At the r2SCAN with HSE06 band edges level, an indium-for-silicon substitution (In<sub>Si</sub>) in Ru<sub>2</sub>HfSi in Fm-3m (remark: Its formation energy is below zero at every Fermi level, so either the crystal takes up this defect in bulk, or a competing phase that would limit it isn't listed) shows a transition level ε(0/-) measured from the VBM of 0.00 eV and a transition level ε(0/-) measured down from the CBM of 0.84 eV.
According to HSE06, the calcium-zirconium pair (Ca<sub>Y</sub>–Zr<sub>Y</sub>) in cubic Y<sub>2</sub>O<sub>3</sub> in Ia-3 has a transition level ε(+/0) measured from the VBM of 0.40 eV, a transition level ε(+/0) measured down from the CBM of 5.26 eV, a transition level ε(0/-) measured from the VBM of 5.42 eV, a transition level ε(0/-) measured down from the CBM of 0.24 eV, a transition level ε(-/2-) measured from the VBM of 5.57 eV and a transition level ε(-/2-) measured down from the CBM of 0.09 eV.
According to HSE06, the aluminum-vacancy pair (Al<sub>Zn</sub>–Va<sub>Zn</sub>) in B4 ZnO has a transition level ε(+/0) measured from the VBM of 0.38 eV, a transition level ε(+/0) measured down from the CBM of 2.15 eV, a transition level ε(0/-) measured from the VBM of 0.77 eV and a transition level ε(0/-) measured down from the CBM of 1.76 eV.
At the r2SCAN with HSE06 band edges level, Tb on K's site in K2HfH6 in P-62m (remark: 4f levels left out) shows a transition level ε(2+/+) measured from the VBM of 3.46 eV, a transition level ε(2+/+) measured down from the CBM of 1.42 eV, a transition level ε(+/0) measured from the VBM of 4.01 eV, a transition level ε(+/0) measured down from the CBM of 0.88 eV, a transition level ε(0/-) measured from the VBM of 4.56 eV and a transition level ε(0/-) measured down from the CBM of 0.32 eV.
According to HSE06, a vacant sulfur site (Va<sub>S</sub>) in molybdenite (MoS<sub>2</sub>) in P6<sub>3</sub>/mmc has a transition level ε(0/-) measured from the VBM of 0.78 eV, a transition level ε(0/-) measured down from the CBM of 0.66 eV, a transition level ε(-/2-) measured from the VBM of 1.41 eV and a transition level ε(-/2-) measured down from the CBM of 0.02 eV.
At the r2SCAN with HSE06 band edges level, a vacant gallium site (Va<sub>Ga</sub>) in zinc blende GaP in F-43m (remark: further charges may be stable) shows a transition level ε(3+/+) measured from the VBM of 0.31 eV, a transition level ε(3+/+) measured down from the CBM of 1.95 eV, a transition level ε(2-/3-) measured from the VBM of 1.35 eV and a transition level ε(2-/3-) measured down from the CBM of 0.92 eV.
According to PBE0, the titanium-fluorine pair (Ti<sub>Hf</sub>–F<sub>i</sub>) in monoclinic HfO<sub>2</sub> (remark: Ti_Hf–F_i can rearrange into a lower defect) has a transition level ε(-/2-) measured from the VBM of 4.32 eV and a transition level ε(2-/3-) measured from the VBM of 5.83 eV.
At the DD-RSH-CAM level, selenium on the germanium site (Se<sub>Ge</sub>) in gamma-Sr<sub>2</sub>GeSe<sub>4</sub> (remark: further charges may be stable) shows a transition level ε(2+/0) measured from the VBM of 1.39 eV, a transition level ε(2+/0) measured down from the CBM of 1.90 eV, a transition level ε(0/-) measured from the VBM of 2.12 eV, a transition level ε(0/-) measured down from the CBM of 1.16 eV, a transition level ε(-/2-) measured from the VBM of 2.12 eV and a transition level ε(-/2-) measured down from the CBM of 1.16 eV.
According to HSE06, Al on Si's site in SiSe2 in I4/mcm has a transition level ε(0/-) measured from the VBM of 0.55 eV and a transition level ε(0/-) measured down from the CBM of 1.95 eV.
At the DD-RSH-CAM level, a fluorine-for-selenium substitution (F<sub>Se</sub>) in β-SnSe in Cmcm (remark: By its imaginary polar vibration the perfect crystal would distort at 0 K, and these numbers are for the undistorted form) shows a transition level ε(+/0) measured from the VBM of 0.33 eV and a transition level ε(+/0) measured down from the CBM of 0.00 eV.
At the r2SCAN with HSE06 band edges level, S vacancy in YAg2GaS4 in P1 (site 1a at 0.35 0.31 0.65) (remark: further charges may be stable) shows a transition level ε(2+/0) measured from the VBM of 1.04 eV and a transition level ε(2+/0) measured down from the CBM of 0.72 eV.
According to DD-RSH-CAM, a vacant rubidium site (Va<sub>Rb</sub>) in RbAlSiO<sub>4</sub> in Pna2<sub>1</sub> (remark: further charges may be stable) has a transition level ε(0/-) measured from the VBM of 2.45 eV and a transition level ε(0/-) measured down from the CBM of 6.74 eV.